First-principles data

P, sheet / r2SCAN / ionization energy 5.21 eV
(0 1 0)-oriented Se1 Sn4 Te3 surface (space group P2/c), 8.8 Å thick layer / optB88-vdW / ionization energy 4.38 eV